First-principles data

clean (110) surface of molybdenum, surface Mo atom (bonded to 10 Mo, and to 3 C of the adsorbate; 0.2 Å above the adsorbate-free surface's top heavy atom) beside the adsorbed product of the step Pt(MeCp)Me3 → Pt(MeCp)Me2* + Me*, surface coverage 0.89 nm⁻²
functional: PBEsol ΔSCF on r2SCAN+rVV10 geometries
remark: its lab check passed, but had no case like this; the product may have lower forms
Mo 3d5/2 XPS peak position on a Fermi-referenced binding-energy scale calibrated with one measured line: 227.84 eV
ΔBE(Mo 3d5/2) vs. the substrate peak: -0.05 eV